Relaxed structures from a DFT study of CH3C(O)CHCCH2 adsorbed on Al/Ru-terminated RuAl(110)

They can include metastable forms and reference structures, such as a clean host or a free molecule. Learned potentials proposed many of the starting structures, and made any amorphous part.

A slab (Al32C5H6ORu32), relaxed in rev-vdW-DF2 with the first 32 atoms held:
76
Lattice="10.3674 0 0 -3.4558 9.7744 0 0 0 22.5" pbc="T T F"
Ru 0.864 1.222 6
Al 3.456 1.222 6
Ru 6.048 1.222 6
Al 8.639 1.222 6
Al 0 3.665 6
Ru 2.592 3.665 6
Al 5.184 3.665 6
Ru 7.776 3.665 6
Ru -0.864 6.109 6
Al 1.728 6.109 6
Ru 4.32 6.109 6
Al 6.912 6.109 6
Al -1.728 8.553 6
Ru 0.864 8.553 6
Al 3.456 8.553 6
Ru 6.048 8.553 6
Al 0 0 8.116
Ru 2.592 0 8.116
Al 5.184 0 8.116
Ru 7.776 0 8.116
Ru -0.864 2.444 8.116
Al 1.728 2.444 8.116
Ru 4.32 2.444 8.116
Al 6.912 2.444 8.116
Al -1.728 4.887 8.116
Ru 0.864 4.887 8.116
Al 3.456 4.887 8.116
Ru 6.048 4.887 8.116
Ru -2.592 7.331 8.116
Al 0 7.331 8.116
Ru 2.592 7.331 8.116
Al 5.184 7.331 8.116
Ru 0.863 1.226 10.215
Al 3.462 1.236 10.226
Al -0.016 3.665 10.201
Ru 2.584 3.662 10.213
Al 5.162 3.653 10.211
Ru 7.764 3.677 10.215
Ru -0.855 6.105 10.21
Al 1.733 6.104 10.223
Ru 4.329 6.104 10.213
Al 6.924 6.128 10.199
Al -1.727 8.543 10.204
Ru 0.856 8.539 10.184
Al 3.462 8.55 10.221
Ru 6.034 8.556 10.196
Ru 6.07 1.225 10.253
Al 8.641 1.231 10.275
Ru 5.995 4.963 12.248
Al -3.4 9.709 12.229
Al 1.734 2.405 12.341
Ru 4.294 2.494 12.33
Al 6.943 2.521 12.313
Ru 0.839 4.839 12.298
Al 3.396 4.9 12.339
Al 8.628 4.878 12.335
Ru -2.566 7.313 12.305
Al 0.034 7.287 12.348
Ru 2.602 7.342 12.297
Al 5.192 7.367 12.346
Ru -0.819 9.722 12.289
Al 1.74 9.74 12.253
Ru 9.496 2.454 12.471
Ru 4.409 9.751 12.502
C 8.799 1.177 13.938
O 6.028 2.314 13.948
H 0.578 0.8 14.393
C -0.244 1.543 14.372
C 7.655 0.738 14.698
C 6.358 1.269 14.695
H 4.365 0.59 15.078
H -0.173 2.22 15.234
H 4.396 9.766 15.476
C 5.3 0.784 15.631
H 2.152 9.65 16.162
H 5.08 1.582 16.361

A slab (Al32C5H6ORu32), relaxed in rev-vdW-DF2 with the first 32 atoms held:
76
Lattice="10.3674 0 0 -3.4558 9.7744 0 0 0 22.5" pbc="T T F"
Ru 0.864 1.222 6
Al 3.456 1.222 6
Ru 6.048 1.222 6
Al 8.639 1.222 6
Al 0 3.665 6
Ru 2.592 3.665 6
Al 5.184 3.665 6
Ru 7.776 3.665 6
Ru -0.864 6.109 6
Al 1.728 6.109 6
Ru 4.32 6.109 6
Al 6.912 6.109 6
Al -1.728 8.553 6
Ru 0.864 8.553 6
Al 3.456 8.553 6
Ru 6.048 8.553 6
Al 0 0 8.116
Ru 2.592 0 8.116
Al 5.184 0 8.116
Ru 7.776 0 8.116
Ru -0.864 2.444 8.116
Al 1.728 2.444 8.116
Ru 4.32 2.444 8.116
Al 6.912 2.444 8.116
Al -1.728 4.887 8.116
Ru 0.864 4.887 8.116
Al 3.456 4.887 8.116
Ru 6.048 4.887 8.116
Ru -2.592 7.331 8.116
Al 0 7.331 8.116
Ru 2.592 7.331 8.116
Al 5.184 7.331 8.116
Ru 0.866 1.214 10.203
Al 3.456 1.229 10.208
Al 8.639 1.218 10.204
Al 0.006 3.664 10.217
Ru 2.591 3.67 10.214
Al 5.183 3.666 10.205
Ru 7.779 3.666 10.213
Ru -0.862 6.105 10.211
Al 1.719 6.116 10.203
Ru 4.311 6.11 10.2
Al 6.92 6.115 10.193
Al -1.737 8.541 10.202
Ru 0.858 8.553 10.206
Ru 6.039 8.561 10.21
Ru 6.061 1.217 10.274
Al 3.459 8.567 10.273
Al 5.24 7.319 12.249
Al 5.072 0.013 12.301
Ru 9.519 2.387 12.267
Ru 4.236 2.525 12.301
Al -1.68 4.848 12.342
Ru 0.887 4.903 12.296
Ru 6.086 4.907 12.269
Ru -2.563 7.299 12.302
Al 0.02 7.325 12.329
Al 6.907 9.728 12.34
Ru -0.914 9.767 12.278
Al 1.692 2.454 12.358
Al 6.873 2.496 12.352
Al 3.465 4.959 12.351
Ru 2.608 7.356 12.408
Ru 4.378 9.718 12.532
O 7.066 1.504 13.928
C 3.346 8.603 13.97
C 3.531 7.246 14.414
H 4.586 2.643 14.483
H 4.547 6.846 14.539
C 6.014 1.037 14.659
C 2.397 9.458 14.703
H 2.852 6.86 15.188
C 5.13 2.056 15.281
H 1.653 9.005 15.367
H 5.712 2.803 15.842
H 4.37 1.597 15.925

A slab (Al32C5H6ORu32), relaxed in rev-vdW-DF2 with the first 32 atoms held:
76
Lattice="10.3674 0 0 -3.4558 9.7744 0 0 0 22.5" pbc="T T F"
Ru 0.864 1.222 6
Al 3.456 1.222 6
Ru 6.048 1.222 6
Al 8.639 1.222 6
Al 0 3.665 6
Ru 2.592 3.665 6
Al 5.184 3.665 6
Ru 7.776 3.665 6
Ru -0.864 6.109 6
Al 1.728 6.109 6
Ru 4.32 6.109 6
Al 6.912 6.109 6
Al -1.728 8.553 6
Ru 0.864 8.553 6
Al 3.456 8.553 6
Ru 6.048 8.553 6
Al 0 0 8.116
Ru 2.592 0 8.116
Al 5.184 0 8.116
Ru 7.776 0 8.116
Ru -0.864 2.444 8.116
Al 1.728 2.444 8.116
Ru 4.32 2.444 8.116
Al 6.912 2.444 8.116
Al -1.728 4.887 8.116
Ru 0.864 4.887 8.116
Al 3.456 4.887 8.116
Ru 6.048 4.887 8.116
Ru -2.592 7.331 8.116
Al 0 7.331 8.116
Ru 2.592 7.331 8.116
Al 5.184 7.331 8.116
Ru 0.849 1.22 10.197
Al 3.441 1.232 10.206
Ru 6.051 1.22 10.212
Al 8.637 1.218 10.22
Al 0.015 3.685 10.229
Ru 2.592 3.683 10.249
Al 5.193 3.661 10.195
Ru 7.776 3.653 10.189
Ru -0.859 6.103 10.211
Ru 4.318 6.102 10.236
Al 6.924 6.129 10.228
Al 3.446 8.537 10.184
Ru 6.037 8.55 10.222
Al -1.762 8.553 10.219
Ru 0.868 8.576 10.184
Al 1.737 6.118 10.302
Al -0.041 7.44 12.142
Al 10.301 0.001 12.343
Ru 2.518 0.066 12.293
Ru -0.835 2.437 12.304
Ru 4.394 2.405 12.278
Al 1.738 2.459 12.305
Al 3.553 4.829 12.313
Ru 6.108 4.828 12.285
Al -1.706 4.857 12.278
Al 5.218 7.278 12.329
Ru 4.268 9.694 12.287
Al 1.669 9.773 12.343
Al 6.978 2.386 12.352
Ru -2.578 7.355 12.396
Ru 0.817 4.969 12.496
Ru 2.603 7.415 12.513
O 2.567 4.881 13.885
C 0.322 6.375 13.933
C -0.897 7.145 14.118
H -1.855 6.552 14.194
C 2.745 6.183 14.387
C 1.545 6.933 14.486
H -0.863 7.968 14.846
H 4.801 5.895 14.993
H 1.502 7.778 15.184
C 3.859 6.306 15.39
H 4.023 7.357 15.663
H 3.596 5.732 16.296

A slab (Al32C5H6ORu32), relaxed in rev-vdW-DF2 with the first 32 atoms held:
76
Lattice="10.3674 0 0 -3.4558 9.7744 0 0 0 22.5" pbc="T T F"
Ru 0.864 1.222 6
Al 3.456 1.222 6
Ru 6.048 1.222 6
Al 8.639 1.222 6
Al 0 3.665 6
Ru 2.592 3.665 6
Al 5.184 3.665 6
Ru 7.776 3.665 6
Ru -0.864 6.109 6
Al 1.728 6.109 6
Ru 4.32 6.109 6
Al 6.912 6.109 6
Al -1.728 8.553 6
Ru 0.864 8.553 6
Al 3.456 8.553 6
Ru 6.048 8.553 6
Al 0 0 8.116
Ru 2.592 0 8.116
Al 5.184 0 8.116
Ru 7.776 0 8.116
Ru -0.864 2.444 8.116
Al 1.728 2.444 8.116
Ru 4.32 2.444 8.116
Al 6.912 2.444 8.116
Al -1.728 4.887 8.116
Ru 0.864 4.887 8.116
Al 3.456 4.887 8.116
Ru 6.048 4.887 8.116
Ru -2.592 7.331 8.116
Al 0 7.331 8.116
Ru 2.592 7.331 8.116
Al 5.184 7.331 8.116
Ru 0.864 1.21 10.19
Al 3.47 1.241 10.229
Ru 6.047 1.24 10.249
Al 8.648 1.217 10.194
Al 0.012 3.686 10.229
Ru 2.597 3.659 10.211
Ru 7.774 3.659 10.236
Ru -0.875 6.106 10.222
Al 1.694 6.11 10.219
Ru 4.324 6.133 10.185
Al 6.903 6.093 10.184
Al -1.73 8.549 10.22
Ru 0.849 8.55 10.197
Al 3.441 8.563 10.206
Ru 6.052 8.55 10.213
Al 5.193 3.674 10.301
Al 3.415 4.996 12.142
Al 5.195 0.015 12.305
Ru -0.804 2.384 12.285
Al 1.75 2.415 12.279
Al 7.008 2.386 12.311
Al -1.692 4.834 12.329
Al -0.066 7.333 12.343
Al 5.125 7.33 12.344
Ru 7.724 7.25 12.287
Ru 2.518 7.397 12.293
Ru 4.394 9.736 12.278
Ru -0.835 9.769 12.305
Ru 0.879 4.913 12.396
Al -3.389 9.716 12.352
Ru 4.273 2.526 12.496
Ru 6.06 4.971 12.513
O 6.022 2.434 13.883
C 3.781 3.934 13.932
C 2.563 4.707 14.119
H 1.605 4.114 14.198
C 6.204 3.735 14.386
C 5.006 4.489 14.485
H 2.601 5.531 14.845
H 8.26 3.44 14.988
H 4.965 5.333 15.184
C 7.32 3.852 15.387
H 7.489 4.901 15.665
H 7.056 3.276 16.291

A slab (Al32C5H6ORu32), relaxed in rev-vdW-DF2 with the first 32 atoms held:
76
Lattice="10.3674 0 0 -3.4558 9.7744 0 0 0 22.5" pbc="T T F"
Ru 0.864 1.222 6
Al 3.456 1.222 6
Ru 6.048 1.222 6
Al 8.639 1.222 6
Al 0 3.665 6
Ru 2.592 3.665 6
Al 5.184 3.665 6
Ru 7.776 3.665 6
Ru -0.864 6.109 6
Al 1.728 6.109 6
Ru 4.32 6.109 6
Al 6.912 6.109 6
Al -1.728 8.553 6
Ru 0.864 8.553 6
Al 3.456 8.553 6
Ru 6.048 8.553 6
Al 0 0 8.116
Ru 2.592 0 8.116
Al 5.184 0 8.116
Ru 7.776 0 8.116
Ru -0.864 2.444 8.116
Al 1.728 2.444 8.116
Ru 4.32 2.444 8.116
Al 6.912 2.444 8.116
Al -1.728 4.887 8.116
Ru 0.864 4.887 8.116
Al 3.456 4.887 8.116
Ru 6.048 4.887 8.116
Ru -2.592 7.331 8.116
Al 0 7.331 8.116
Ru 2.592 7.331 8.116
Al 5.184 7.331 8.116
Ru 0.864 1.214 10.204
Al 3.464 1.228 10.19
Ru 6.067 1.212 10.22
Al 8.657 1.222 10.223
Al -0.009 3.646 10.235
Ru 7.778 3.649 10.203
Ru 2.586 3.702 10.248
Al 5.184 3.654 10.201
Ru -0.852 6.103 10.202
Al 1.718 6.128 10.233
Ru 4.312 6.103 10.231
Al 6.91 6.121 10.194
Al 3.436 8.528 10.241
Al -1.735 8.55 10.211
Ru 0.862 8.561 10.203
Ru 6.039 8.56 10.211
Al 1.775 2.429 12.235
Ru 2.608 0.028 12.29
Ru 4.392 2.369 12.286
Ru 6.087 4.872 12.264
Al 8.58 4.934 12.257
Al 5.164 7.331 12.332
Al -0.065 7.389 12.291
Ru 7.729 7.354 12.297
Al 1.768 9.69 12.343
Ru 4.339 9.768 12.293
Al 0.01 0.024 12.368
Al 6.979 2.436 12.369
Al 3.568 4.802 12.389
Ru 2.526 7.245 12.368
Ru -0.809 2.441 12.479
Ru 0.683 4.935 12.497
C -0.047 3.712 13.998
O 3.026 5.665 13.985
C 1.369 3.914 14.252
H 2.134 3.117 14.366
C 1.742 5.318 14.373
C 9.18 3.151 14.612
H 8.232 3.692 14.684
H 1.243 7.261 15.185
H 9.347 2.443 15.432
C 1.16 6.197 15.449
H 0.104 5.955 15.628
H 1.724 6.026 16.383
